Computed values

compound & system & theory & remark & result \\
\hline
a-SiO$_2$ with a surface OH coverage of 4.1 per nm² & reaction O-H* + HfCpCl3 → O-HfCl3* + CpH (HfCpCl3 = trichloro(cyclopentadienyl)hafnium) at a full inhibitor layer of bis(dimethylamino)dimethylsilane (bound by SiMe2(NMe2)2 + H* → SiC4H12N* + C2H7N; 2.1 per nm²), 1.45 nm² cell & r2SCAN+rVV10 & an unconfirmed saddle; one patch of a glass that a learned potential made; the slab has a lower form & transition-state H–C distance (reacting atoms) 1.36 Å; transition-state Hf–O distance (reacting atoms) 2.18 Å; transition-state O–H distance (reacting atoms) 1.29 Å; reacting Hf-C distance at the transition state, shortest of 5 2.51 Å; longest of the 5 reacting Hf–C distances at the transition state 3.46 Å \\
Si(111), with one H on each top Si atom & etch step (*Si)SiF3 + F2(g) → *SiF + SiF4(g) (F2 breaking the last Si-Si back bond; once the site has reacted with 2 HF), 1.15 nm² cell & rev-vdW-DF2//r2SCAN+rVV10 & not checked against measurements & overall reaction energy, separated reactants to separated products -7.73 eV \\